Computed values

| Compound | Space group | System | Method | Remark | Result |
|---|---|---|---|---|---|
| SnGe3Si2N8 | Pm | neutral N vacancy (site 8 of 8), 28-atom cell | DFT (PBE) | doubtful | net spin magnetic moment per cell 0.458 μ_B; largest local magnetic moment (spin contribution) 0.041 μ_B |
| Mg2CdZnO4 | Cm | (010) surface, 8.4 Å film | DFT (PBE) | - | electron affinity χ 4.02 eV |
| LiAgTa2O6 | R32, rhombohedral | - | DFT (PBEsol) | - | mean clamped-ion dielectric constant 6.266; direction-averaged n(0) 2.503 |
| Si11C | Cm, monoclinic | neutral O interstitial (O_i), 36-atom supercell, Si-rich conditions | DFT (r2SCAN) | - | E_form -3.03 eV |